First-principles data

crystal & space group & case & method & remark & result & observed \\
\hline
gold copper gallium oxide (AuCuGa₂O₄) & #187 & - & DFT-HSE06 & - & calculated lowest direct band-gap energy E_dir 2.950 eV; harmonic mean of the directional hole effective masses 0.410 m0; shear modulus (VRH average) 62.74 GPa; Young's modulus (Voigt–Reuss–Hill average) 168.0 GPa; c11 260.3 GPa; c12 98.10 GPa & - \\
calcium cadmium zinc sulfide (CaCdZnS₃) & #8 & - & PET-OMAD-S (machine-learned potential) & - & B0 56 GPa & - \\
strontium magnesium palladium silicide (SrMgPdSi₂) & #119 & - & PET-OMat-S (machine-learned potential) & - & volume per atom 20.0 A^3/atom & - \\
ordered In₀.₂₅Al₀.₇₅N & #156 & at p = 16 GPa & DFT-r2SCAN & - & lowest q = 0 optical phonon frequency ν_opt (minus sign if imaginary) 90.73 1/cm; isotropic average of the lattice thermal conductivity tensor at 300 K 117.0 W/m-K; basal-plane (⊥ c) lattice thermal conductivity at T = 300 K 156.6 W/m-K; c-axis κ_lat at 300 K 37.61 W/m-K; average lattice thermal conductivity of the isotopically pure crystal at 300 K 117.6 W/m-K & - \\
Mg₂LaCu₂ intermetallic & #139 & - & DFT-PBEsol & - & formation energy -0.11 eV/atom & - \\
PtAg₃ intermetallic & #221 & - & PET-MAD-S 1.6 (machine-learned potential) & - & volume per atom 16.7 A^3/atom & - \\
rubidium strontium magnesium antimonide (Rb₂SrMgSb₂) & #115 & - & AK13 & doubtful & harmonic mean of the directional hole effective masses 3.808 m0 & - \\
calcium gold phosphide (Ca₂AuP) & #225 & - & PET-OMat-S (machine-learned potential) & - & shear modulus (VRH average) 26.14 GPa; Young's modulus (Voigt–Reuss–Hill average) 67.21 GPa; c11 118.3 GPa; c12 19.30 GPa; c44 16.54 GPa; isotropic Poisson ratio (VRH) 0.286 & - \\
In2Ga2S3Se & R3m & -1% biaxial strain in the (0001) plane & r2SCAN+D3(BJ)+SOC & - & volume per atom 24.4 A^3/atom & - \\
TaNb₂Au₆ intermetallic & #166 & at p = 6 GPa & DFT-HSE06 & - & calculated bandgap 0.00 eV & - \\
BaZnCu2P2 & P-3m1 & - & DFT-HSE06 & - & formation energy -0.51 eV/atom & - \\
KGaO₂ (potassium metagallate) & #194 & - & DFT-PBEsol & - & calculated bandgap 3.32 eV & - \\
calcium iron tungsten oxide (Ca₂FeWO₆) & #225 & - & DFT-HSE06 & doubtful: the run may have ended in a false, metastable or unconverged electronic or spin state & max. atomic spin moment ms 0.001 μB & - \\
Ag₃InCu₂Sn₂ intermetallic & #38 & using the Ag₃AuCu₂Sn₂ cell parameters & DFT-r2SCAN & - & calculated bandgap 0.00 eV & - \\
Cu₂MgGeTe₂Se₂ & #42 & - & N12 & doubtful: the gap is so narrow that the bands may be crossed or inverted & calculated bandgap 0.08 eV & - \\
ZnPbPAs & R3m & - & DFT-r2SCAN & - & formation energy -0.07 eV/atom & - \\
AlScMnS₂Se₂ & #1 & - & PET-OMat-S (machine-learned potential) & doubtful: the cell and its end members may not have kept one structure & ΔE_mix vs. P1 MnSc₂S₂Se₂ and P1 MnAl₂S₂Se₂ 3.232 meV per atom & - \\
Y₃ZnAl₂ intermetallic & #123 & - & DFT-PBEsol & - & volume per atom 22.4 A^3/atom & - \\
In4PbS3 & I4/mmm & - & DFT-PBEsol & - & mean density of states in a window of roughly ±0.2 eV centred on EF 0.265 states/eV per atom; shear modulus (VRH average) 24.02 GPa; Young's modulus (Voigt–Reuss–Hill average) 63.45 GPa; c11 107.8 GPa; c12 30.11 GPa; c13 31.51 GPa & - \\
cesium strontium fluoride (Cs₂SrF₄) & #139 & +1% (001) biaxial strain & PBEsol+D3(BJ) & without LO-TO splitting & highest optical phonon frequency at Γ 408 1/cm & - \\
Cd₂SiGeN₄ & #82 & - & ωB97X & - & calculated bandgap 7.47 eV & - \\
Li2SiS3 & Cmc21 & - & DSH & - & calculated bandgap 5.08 eV & - \\
BaSrAuP & F-43m & - & EV93 & - & linear birefringence (e-ray index minus o-ray index) 0.000 & - \\
cadmium mercury zinc selenide (Cd₂HgZnSe₄) & #160 & - & PET-MAD-S 1.6 (machine-learned potential) & - & c44 14.92 GPa; isotropic Poisson ratio (VRH) 0.348; isotropic aggregate VP 3.449 km/s; vt (polycrystal) 1.667 km/s; Debye temperature ΘD from the average sound velocity 184.8 K & - \\
SnCSi & Imm2 & +2.4% biaxial strain in the (001) plane, other dimensions held & DFT (LDA) & - & calculated bandgap 0.00 eV & - \\
lutetium scandium sulfide (Lu₂ScS₄) & #8 & - & DFT-r2SCAN & - & mean nearest-neighbour (NN) distance of scandium for a coordination number of 6 2.620 Å; mean nearest-neighbour (NN) distance of lutetium for a coordination number of 6 2.665 Å & - \\
pyrite-type PtBi2 & Pa-3 & - & DFT (LDA) & - & mean density of states in a window of roughly ±0.4 eV centred on EF 0.358 states/eV per atom & - \\
potassium indium chloride (K₂InCl₅) & #5 & - & DFT-PBEsol & - & B0 9 GPa & - \\
Mg2Si & Fm-3m & +1.2% uniaxial strain along [001] & DFT-HSE06 & - & density ρ 1.985 g/cm3; nearest-neighbor distance averaged over all atoms 2.752 Å; minimum first-shell distance around Mg 2.752 Å; longest Mg–neighbour distance in the first coordination sphere 2.752 Å; strain averaged over the two transverse directions -0.184 % & unstrained Mg2Si (cubic, Fm-3m): density 1.94 g/cm³ (298 K) \\
Zn₄MgSeTe₄ & #44 & ε_[001] = -2.4%, uniaxial & DFT-PBEsol & - & lowest q = 0 optical phonon frequency ν_opt (minus sign if imaginary) 35.66 1/cm & - \\
strontium calcium telluride (SrCa₂Te₃) & #164 & - & PET-OMat-S (machine-learned potential) & - & volume per atom 34.5 A^3/atom & - \\
manganese cobalt germanide (MnCo₂Ge) & #225 & ε_[111] = +0.8%, uniaxial & DFT-r2SCAN & - & volume per atom 11.5 A^3/atom & - \\